Computed values

Q: What does PBEsol+DMFT give for Cs2Rh2NiS4 (Cmcm)?
A: The largest lasting moment of a d shell in the paramagnet is 0.545 μB and the largest instantaneous moment of a d shell is 1.262 μB.

Q: What does PBEsol+DMFT give for C12H11Cl3CoN6 (P-1)?
A: The largest lasting moment of a d shell in the paramagnet is 2.837 μB and the largest instantaneous moment of a d shell is 2.869 μB.

Task: estimate the PBEsol+DMFT result for Ta7Ni (I4/mmm) (on the lattice of V7Ni).
Answer: largest lasting moment of a d shell in the paramagnet 0.013 μB, largest instantaneous moment of a d shell 1.071 μB and mass enhancement of the quasiparticles 1.021

Task: estimate the PBEsol+DMFT result for Mg3Y2Co2 (C2/m) (+1.5% (010) biaxial strain).
Answer: largest lasting moment of a d shell in the paramagnet 0.247 μB, largest instantaneous moment of a d shell 1.421 μB and mass enhancement of the quasiparticles 1.295

Task: estimate the PBEsol+DMFT result for PtMo2Se4Te2 (P3m1).
Answer: largest lasting moment of a d shell in the paramagnet 0.063 μB, largest instantaneous moment of a d shell 1.782 μB and mass enhancement of the quasiparticles 1.010

Q: What does PBEsol+DMFT give for Mn3S2Te (P6_3mc) (in the Mg3S2Te lattice)?
A: The largest lasting moment of a d shell in the paramagnet is 4.829 μB and the largest instantaneous moment of a d shell is 4.846 μB.

Task: estimate the PBEsol+DMFT result for Sc4RhCu2In (R-3m).
Answer: largest lasting moment of a d shell in the paramagnet 0.015 μB, largest instantaneous moment of a d shell 1.183 μB and mass enhancement of the quasiparticles 1.004

Task: estimate the PBEsol+DMFT result for MnNi10 (C2/m) (under uniaxial strain of +1.2% in the [010] direction).
Answer: largest lasting moment of a d shell in the paramagnet 3.382 μB and largest instantaneous moment of a d shell 3.580 μB

Q: What does PBEsol+DMFT give for K2MnCl4Br2 (I4/mmm) (-1.2% uniaxial strain along [001])?
A: The largest lasting moment of a d shell in the paramagnet is 3.255 μB and the largest instantaneous moment of a d shell is 3.468 μB.

Q: What does PBEsol+DMFT give for Fe5Al3 (Im-3m) (biaxially strained by +2% in the (001) plane, cell otherwise fixed)?
A: The largest lasting moment of a d shell in the paramagnet is 2.188 μB and the largest instantaneous moment of a d shell is 2.522 μB.

Task: estimate the PBEsol+DMFT result for NaCrO2 (C2/m) (on the lattice of InCrO2).
Answer: largest lasting moment of a d shell in the paramagnet 2.912 μB and largest instantaneous moment of a d shell 3.059 μB

Q: What does PBEsol+DMFT give for Cu3Nb2S8 (P-3m1)?
A: The largest lasting moment of a d shell in the paramagnet is 0.074 μB, the largest instantaneous moment of a d shell is 1.651 μB and the mass enhancement of the quasiparticles is 1.036.

Task: estimate the PBEsol+DMFT result for Y5Ti3N8 (R-3m).
Answer: largest lasting moment of a d shell in the paramagnet 0.091 μB, largest instantaneous moment of a d shell 1.363 μB and mass enhancement of the quasiparticles 1.125

Q: What does PBEsol+DMFT give for Ni4InSn2Sb (I4/mmm)?
A: The largest lasting moment of a d shell in the paramagnet is 0.083 μB, the largest instantaneous moment of a d shell is 0.949 μB and the mass enhancement of the quasiparticles is 1.244.

Q: What does PBEsol+DMFT give for V5C4N (R-3m) (on the lattice of Nb5C4N)?
A: The largest lasting moment of a d shell in the paramagnet is 0.548 μB, the largest instantaneous moment of a d shell is 1.881 μB and the mass enhancement of the quasiparticles is 1.475.

Task: estimate the PBEsol+DMFT result for Sc2FeIn (P4/mmm).
Answer: largest lasting moment of a d shell in the paramagnet 0.241 μB, largest instantaneous moment of a d shell 1.693 μB and mass enhancement of the quasiparticles 1.230

Q: What does PBEsol+DMFT give for VTiNbS6 (Cm)?
A: The largest lasting moment of a d shell in the paramagnet is 0.762 μB, the largest instantaneous moment of a d shell is 1.878 μB and the mass enhancement of the quasiparticles is 1.469.

Q: What does PBEsol+DMFT give for SrRuFeO6 (P-31c) (-1.5% (0001) biaxial strain)?
A: The largest lasting moment of a d shell in the paramagnet is 2.859 μB and the largest instantaneous moment of a d shell is 3.106 μB.

Task: estimate the PBEsol+DMFT result for Rh4CuAl3 (R-3m) (under uniaxial strain of -0.5% in the [1-100] direction).
Answer: largest lasting moment of a d shell in the paramagnet 0.053 μB, largest instantaneous moment of a d shell 1.127 μB and mass enhancement of the quasiparticles 1.095

Q: What does PBEsol+DMFT give for NiTlS (C2/m)?
A: The largest lasting moment of a d shell in the paramagnet is 0.150 μB, the largest instantaneous moment of a d shell is 0.996 μB and the mass enhancement of the quasiparticles is 1.345.

Q: What does PBEsol+DMFT give for MnCo2Pt9 (P4/mmm)?
A: The largest lasting moment of a d shell in the paramagnet is 3.967 μB and the largest instantaneous moment of a d shell is 4.077 μB.

Q: What does PBEsol+DMFT give for MnPt4CoNi3 (Imm2) (+3% (001) biaxial strain)?
A: The largest lasting moment of a d shell in the paramagnet is 3.696 μB and the largest instantaneous moment of a d shell is 3.843 μB.

Task: estimate the PBEsol+DMFT result for Mn4CoNi3 (Fmm2).
Answer: largest lasting moment of a d shell in the paramagnet 1.853 μB, largest instantaneous moment of a d shell 2.672 μB and mass enhancement of the quasiparticles 3.017

Q: What does PBEsol+DMFT give for CrV2CN2 (I4/mmm) (remark: not the ground state)?
A: The largest lasting moment of a d shell in the paramagnet is 0.813 μB, the largest instantaneous moment of a d shell is 2.034 μB and the mass enhancement of the quasiparticles is 1.665.

Q: What does PBEsol+DMFT give for B2 RuAl (Pm-3m)?
A: The largest lasting moment of a d shell in the paramagnet is 0.134 μB, the largest instantaneous moment of a d shell is 1.407 μB and the mass enhancement of the quasiparticles is 1.201.

Task: estimate the PBEsol+DMFT result for Ni4FeGa5 (P4/mmm) (in the Ru4FeGa5 lattice).
Answer: largest lasting moment of a d shell in the paramagnet 0.738 μB, largest instantaneous moment of a d shell 1.889 μB and mass enhancement of the quasiparticles 1.499

Task: estimate the PBEsol+DMFT result for Co3SiTe4 (I-42m).
Answer: largest lasting moment of a d shell in the paramagnet 0.741 μB, largest instantaneous moment of a d shell 1.529 μB and mass enhancement of the quasiparticles 1.958

Q: What does PBEsol+DMFT give for ScNiNO (Pmmm)?
A: The largest lasting moment of a d shell in the paramagnet is 1.841 μB and the largest instantaneous moment of a d shell is 1.893 μB.

Q: What does PBEsol+DMFT give for TiMnCoGa (F-43m)?
A: The largest lasting moment of a d shell in the paramagnet is 1.211 μB, the largest instantaneous moment of a d shell is 2.152 μB and the mass enhancement of the quasiparticles is 1.913.

Task: estimate the PBEsol+DMFT result for CoPtSe4 (C2/m).
Answer: largest lasting moment of a d shell in the paramagnet 0.099 μB, largest instantaneous moment of a d shell 1.350 μB and mass enhancement of the quasiparticles 1.113

Q: What does PBEsol+DMFT give for La2YMn4Sn4 (Immm) (remark: not the ground state)?
A: The largest lasting moment of a d shell in the paramagnet is 3.696 μB and the largest instantaneous moment of a d shell is 3.802 μB.

Q: What does PBEsol+DMFT give for Y2ScRu9 (R-3m)?
A: The largest lasting moment of a d shell in the paramagnet is 0.294 μB, the largest instantaneous moment of a d shell is 1.593 μB and the mass enhancement of the quasiparticles is 1.285.